Computed values

When WF6 adsorbed on zinc-blende ZnS(110), with one H2S for each top Zn, a third of them split into SH and H (coverage 0.82 per nm², intact) is calculated with r2SCAN+rVV10, the deformation energy of the surface is 0.00 eV, the deformation energy of the adsorbate is 0.01 eV, the interaction energy of the deformed adsorbate and surface is -0.38 eV and the nonlocal dispersion term of the adsorption energy is -0.23 eV.
When the third intermediate in the aqueous cleavage of the Ti-N bond of Ti(NH2)3-NHTi(NH2)3 (a cluster model of a nitrogen-rich nitride of Ti) by HO2⁻ (keeping its O-O bond) (3 further explicit waters, etchant at 1 mol/L, a path on which the metal first binds the new group; at this point: with the bond whole and a new group other than water on the metal) is calculated with ωB97M-V/SMD//B3LYP-D4, the Ti-N Wiberg bond order (bond to the leaving group) is 0.50, the intrinsic atomic orbital charge on the central Ti is 1.30 e and the intrinsic atomic orbital charge on the leaving N is -0.94 e.
We ran ωB97M-V//PBE0-D3(BJ) on the gas-phase reaction Ti(vinyl)(OMe)3 → Ti(OMe)3 + vinyl (remark: not checked against measurements) and found that its Gibbs energy of reaction at 700 K and 1 bar is 131 kJ/mol.
When P on Si's site in ZrSiO4 [I41/amd] (net spin 0 μB at charge +1 and 1 μB at charge 0) is calculated with DD-r2SCAN (remark: one charge is never the lowest (negative U); such values missed their lab check), the vertical photoionization energy (electron release from charge 0) is 2.03 eV and the vertical emission energy if radiative (hole capture at charge 0) is 5.65 eV.